Computed values

## orthorhombic La2CuO4
HSE06 results
theoretical band gap: 3.26 eV